According to PBEsol+D3(BJ), AgInSnTeSe3 (P1) (remark: doubtful: it includes the strain energy of another functional's geometry) has an alloy formation enthalpy from the I4̄ parent compounds AgInSnTe₄ and AgInSnSe₄ of 4.914 meV atom⁻¹.